Simulation summary

With DFT-r2SCAN, we obtain for cubic LaCo4Sn12 in Im-3, #204 a La 5d PDOS at EF (states/eV/La atom) of 0.24, a La 4f PDOS at EF (states/eV/La atom) of 0.17, a Co 3d PDOS at EF (states/eV/Co atom) of 0.89, a Sn 5s PDOS at EF (states/eV/Sn atom) of 0.043 and a Sn 5p PDOS at EF (states/eV/Sn atom) of 0.30. With DFT-r2SCAN, we obtain for monoclinic Zr6Mn7 in C2/m, #12 a Zr 4d PDOS at EF (states/eV/Zr atom) of 0.91 and a Mn 3d PDOS at EF (states/eV/Mn atom) of 0.64. With DFT-r2SCAN, we obtain for monoclinic HfTi2Ni2Pd2As4 in Pm, #6 a Hf 5d PDOS at EF (states/eV/Hf atom) of 0.19, a Ti 3d PDOS at EF (states/eV/Ti atom) of 0.49, a Ni 3d PDOS at EF (states/eV/Ni atom) of 0.17, a Pd 4d PDOS at EF (states/eV/Pd atom) of 0.073, an As 4s PDOS at EF (states/eV/As atom) of 0.005 and an As 4p PDOS at EF (states/eV/As atom) of 0.068. With DFT-r2SCAN, we obtain for rhombohedral SrAu6Ga in R-3m, #166 a Sr 4d PDOS at EF (states/eV/Sr atom) of 0.18, an Au 5d PDOS at EF (states/eV/Au atom) of 0.049, a Ga 4s PDOS at EF (states/eV/Ga atom) of 0.070 and a Ga 4p PDOS at EF (states/eV/Ga atom) of 0.30. Calculations on La2Ni4BiSb3 in P-4m2 with DFT-r2SCAN yield a Sb 5p PDOS at EF (states/eV/Sb atom) of 0.28. Calculations on orthorhombic La3Rh2Ge7 in Cmmm, #65 with DFT-r2SCAN yield a La 5d PDOS at EF (states/eV/La atom) of 0.48, a La 4f PDOS at EF (states/eV/La atom) of 0.11, a Rh 4d PDOS at EF (states/eV/Rh atom) of 0.55, a Ge 4s PDOS at EF (states/eV/Ge atom) of 0.052 and a Ge 4p PDOS at EF (states/eV/Ge atom) of 0.36. Calculations on monoclinic RuAgSb6 in C2/m, #12 with r²SCAN+rVV10 yield a Ru 4d PDOS at EF (states/eV/Ru atom) of 0.63, an Ag 4d PDOS at EF (states/eV/Ag atom) of 0.21, a Sb 5s PDOS at EF (states/eV/Sb atom) of 0.059 and a Sb 5p PDOS at EF (states/eV/Sb atom) of 0.36. With DFT-r2SCAN, we obtain for tetragonal YRhPO in P4/nmm, #129 an Y 4d PDOS at EF (states/eV/Y atom) of 0.14, a Rh 4d PDOS at EF (states/eV/Rh atom) of 0.84, a P 3p PDOS at EF (states/eV/P atom) of 0.43 and an O 2p PDOS at EF (states/eV/O atom) of 0.032.